Calculated properties

Calculations on gaseous Ru(N(CH3)2)F4 with PBE0-D3(BJ)//ωB97X-D3(BJ) yield an energy of the quartet relative to the doublet of 14.0 kJ/mol.